First-principles data

| Formula | Symmetry | System | Method | Remark | Result |
|---|---|---|---|---|---|
| Br6CrLiRb2 | No. 164 | - | DFT (r2SCAN) | - | orientationally averaged effective hole mass (harmonic average) 1.319 m_0; maximum local spin moment 2.959 μB |
| strontium orthovanadate | No. 166 | niobium substitutional on vanadium (Nb_V), on 1 of 4 sublattice sites | DFT (r2SCAN) | - | lattice parameter a 5.691 Å; lattice constant c 20.11 Å; average of the 4 shortest interatomic distances from the doping site 1.834 Å; per-atom volume change ΔV/V_0 2.914 % |
| Ag2CdS4Sn | No. 121 | - | HSE03+SOC | - | calculated largest energy gap near the Fermi level 1.141 eV; calculated gap between the highest occupied and lowest unoccupied levels 1.141 eV |
| wolframite-type NiMoO4 | P2/c | Fe substituting for Mo, 1 in 4 | r2SCAN+rVV10 | not the ground state | net spin magnetic moment per cell 10 μB; maximum local spin moment 2.539 μB |
| CuIrS2 | No. 12 | - | MACE-MPA-0+D3(BJ) (machine-learned potential) | - | volume per atom 16 Å³ per atom |
| GaRhZr(10-10) | No. 189 | 18.7-Å-thick slab | vdW-DF2 | - | mean density of states in a window of roughly ±0.2 eV centred on E_F 0.657 states/eV per atom |
| Hf4Mn | I4/m | Ti substituting for Hf, 1 in 20 | DFT (r2SCAN) | - | lattice parameter a 7.767 Å; lattice constant c 3.226 Å; average of the 12 shortest interatomic distances from the doping site 3.019 Å; per-atom volume change ΔV/V_0 -1.190 % |
| AlAs2In3Sb2 | No. 156 | selenium substitutional on antimony (Se_Sb) (site 2 of 2), on 1 of 8 sublattice sites | DFT (r2SCAN) | - | calculated gap between the highest occupied and lowest unoccupied levels 0.000 eV |
| HfZr2TiS8 | Pm | - | rVV10 | - | volume per atom 22 Å³ per atom |
| Ca2CuF8 | C2/m | - | SevenNet-0+D3(BJ) (machine-learned potential) | - | formation energy from the elements -2.6 eV atom⁻¹ |
| GaSe | P-6m2 | Mg substituting for Se (site 2 of 2), 1 in 16 | hybrid DFT (HSE06) | doubtful: it includes the strain energy of another functional's geometry | substitutional energy 3.3 eV |
| SrSi2-type barium disilicide | - | chromium substitutional on silicon (Cr_Si), on 1 of 16 sublattice sites | DFT (r2SCAN) | doubtful: the moment doesn't fit the electron count, so bands are partly filled on this k-mesh | net spin magnetic moment per cell 4.371 μB; maximum local spin moment 3.753 μB |
| HfPt2Se8Sn | No. 10 | - | r2SCAN+D3(BJ) | - | lattice parameter a 6.385 Å; cell parameter along the b axis 3.757 Å; lattice constant c 11.86 Å |
| A15 triniobium aluminide | - | - | DFT (r2SCAN) | - | mean density of states in a window of roughly ±0.4 eV centred on E_F 1.203 states/eV per atom |
| S5Sn4Te3 | No. 156 | - | revTPSS | - | mean density of states in a window of roughly ±0.4 eV centred on E_F 0.282 states/eV per atom |
| BaCrNbO6Sr | No. 216 | - | DFT (PBEsol) | not the ground state | electron effective mass 0.54 m_0 |
| Pt5In2 | Cccm | (010) surface, 12.2 Å film | DFT (r2SCAN) | - | mean density of states in a window of roughly ±0.2 eV centred on E_F 0.536 states/eV per atom |
| Al8CoLa2 | No. 123 | neutral aluminum on the lanthanum site (Al_La), 33 atoms/cell | MS-B86bl | - | mean density of states in a window of roughly ±0.4 eV centred on E_F 0.397 states/eV per atom |
| Ir5RhAl6 | Cmmm | neutral N interstitial, 36-atom cell, from the pure elements | hybrid DFT (HSE06) | doubtful: it includes the strain energy of another functional's geometry | defect formation energy 3.7 eV |
| Ag2La2Sn3 | No. 11 | neutral missing lanthanum atom (v_La) (12-fold site), relative to the pure elements, supercell of 28 atoms | DFT (r2SCAN) | - | defect formation energy 3.5 eV |
| PoSn(110) | No. 216 | 5.1-Å-thick slab | DFT (r2SCAN) | - | mean nearest-neighbor separation 2.994 Å; geometric slab thickness excluding atomic radii 2.722 Å; minimum nearest-neighbour distance 2.994 Å |
| CN3Ti2V2 | No. 166 | boron substitutional on nitrogen (B_N) (next to 6 V), on 1 of 12 sublattice sites | hybrid DFT (HSE06) | - | mean density of states in a window of roughly ±0.4 eV centred on E_F 0.306 states/eV per atom |
| SrPt2CuSi2 | P-3m1 | (10-10) surface, 3.6 Å film | r2SCAN+SOC | - | electron work function 4.4 eV |
| Al3Ni2Pd(101) | No. 123 | 11.1-Å-thick slab | hybrid DFT (HSE06) | doubtful: it includes the strain energy of another functional's geometry | surface energy γ 2.1 J/m^2 |
| Ag5Cu3 | No. 166 | - | EAM (force field) | - | volume per atom 16 Å³ per atom |
| GaGeNaS4 | No. 82 | aluminum substitutional on germanium (Al_Ge), on 1 of 4 sublattice sites | r2SCAN+rVV10 | - | calculated largest energy gap near the Fermi level 3.177 eV; calculated gap between the highest occupied and lowest unoccupied levels 0.000 eV |
| Hf2S5SeTi | No. 8 | 2D sheet, layer number N = 1 | r2SCAN+D3(BJ) | - | formation energy from the elements -1.6 eV atom⁻¹ |
| As2GaIn2P | No. 1 | silicon substitutional on phosphorus (Si_P), on 1 of 6 sublattice sites | hybrid DFT (HSE06) | doubtful: it includes the strain energy of another functional's geometry | substitutional energy 2.0 eV |
| rock-salt thorium monocarbide(001) | - | 5.3-Å-thick slab | hybrid DFT (HSE06) | - | mean density of states in a window of roughly ±0.2 eV centred on E_F 0.176 states/eV per atom |
| Co2Sn3(0001) | No. 194 | 12.6-Å-thick slab | DFT (r2SCAN) | - | mean density of states in a window of roughly ±0.2 eV centred on E_F 0.651 states/eV per atom |
| C4NbSiTi2 | No. 156 | nitrogen substitutional on carbon (N_C) (next to 3 Si and 1 Ti), on 1 of 16 sublattice sites | MACE-MPA-0 (machine-learned potential) | - | substitutional energy -2.0 eV |
| Co2Ga3Sr | No. 63 | - | WC | - | mean density of states in a window of roughly ±0.4 eV centred on E_F 0.736 states/eV per atom |